Sr4Ca2CuNi4O15 in C2 by DFT (r2SCAN) (remark: the magnetic order is undecided) → net magnetization 0.0 μ_B/atom
GdBi17As6Te18 in P1 by r2SCAN+rVV10 (remark: the magnetic order is undecided) → net magnetization 0.2 μ_B/atom
Pr2SeS2 in Pnma by r2SCAN+rVV10 (remark: 4f moments left out) → net magnetization 0.0 μ_B/atom
CoSc3O6 in R-3 by DFT (r2SCAN) → net magnetization 0.0 μ_B/atom